| compound | theory | reaction energy ΔE for the diffusion step [eV] | Em [eV] |
|---|---|---|---|
| Ga hopping along Si⁰-Si²⁺-O at a Si(001)/SiO2 interface, model B (entry 27: Si-Si 2.36 Å, Si-O-Si 143°) | HSE06 (VASP, on relaxed structures) | -0.00130 | 0.0401 |
| As hop via Si2+–O–Si3+ (rough Si(001)/SiO₂ interface, crossing 30, θ(Si–O–Si) = 171°, ε = +6.0%) | PET-MAD (a learned potential) | 0.186 | 1.58 |